Simulation summary

cubic Y2O3 in No. 206, complex formed by an Al-for-Y substitution and a F-for-O substitution (Al_Y–F_O), Y site (6 × O, 2.25–2.33 Å), q = -1 by r2SCAN → Bader charge of one Y atom 4.4 Å from the defect center 2.11 e, Bader charge of one O atom 4.8 Å from the defect center -1.46 e, Bader charge of one O atom 4.9 Å from the defect center -1.46 e, Bader charge of one O atom 5.1 Å from the defect center -1.45 e
PtAl2 in Fm-3m, Y migration by the vacancy mechanism, on Al's site, paired with a vacancy of Al by r2SCAN → q_Bader(Y) at the transition state 1.73 e, transition-state yttrium magnetic moment 0 μB, saddle-point relaxation volume 9.4 Å3, shortest Y-Pt interatomic distance at the saddle point 2.67 Å, shortest Y-Al interatomic distance at the saddle point 3.09 Å
cubic TiN in No. 225, Y diffusion via vacancies, occupying the Ti lattice site, associated with a missing Ti atom by r2SCAN → q_Bader(Y) at the transition state 1.91 e, transition-state yttrium magnetic moment 0 μB, saddle-point relaxation volume 10.3 Å3, shortest Y-N interatomic distance at the saddle point 2.03 Å
Y on Ta's site in amorphous Cu50Ta50, mean over sites by r2SCAN (remark: a learned potential made the glass) → net atomic charge of Y from Bader analysis 1.36 e, volume assigned to yttrium by Bader partitioning of the charge density 14.1 Å3, local magnetic moment of Y 0 μB, minimum interatomic distance to Y 2.63 Å
Y on Ta's site in amorphous TaC, mean over sites by r2SCAN (remark: a learned potential made the glass) → net atomic charge of Y from Bader analysis 1.67 e, volume assigned to yttrium by Bader partitioning of the charge density 13.0 Å3, local magnetic moment of Y 0 μB, minimum interatomic distance to Y 2.36 Å
monoclinic HfO2 in No. 14, complex formed by an Y-for-Hf substitution and a vacancy on the O sublattice (Y_Hf–V_O), charge +1, on the O site with 3 Hf at 2.04 to 2.14 Å, atom: Y with 6 O at 2.15 to 2.30 Å, part of the defect by r2SCAN → net Bader charge on Y in the ground state 2.21 e
cubic Al2Au in No. 225, Y diffusion via vacancies, occupying the Al lattice site, associated with a missing Al atom by r2SCAN → q_Bader(Y) at the transition state 1.74 e, transition-state yttrium magnetic moment 0 μB, saddle-point relaxation volume 14.4 Å3, shortest Y-Au interatomic distance at the saddle point 2.73 Å, shortest Y-Al interatomic distance at the saddle point 3.15 Å
ZrHfO4 in No. 7, complex formed by an Al-for-Hf substitution and an Y-for-Hf substitution (Al_Hf–Y_Hf), polar orthorhombic phase, Hf and Zr in alternate (001) planes, charge -2, atom: Y with 7 O at 2.16 to 2.45 Å, part of the defect by r2SCAN → net Bader charge on Y in the ground state 2.23 e
trigonal Ta2C in No. 164, Y-for-Ta substitution (Y_Ta) by r2SCAN → q_Bader(Y) 1.51 e, magnetic moment on the Y atom 0 μB, relaxation volume ΔV_rel 7.9 Å3, minimum Y-C distance 2.35 Å, minimum Y-Ta distance 3.01 Å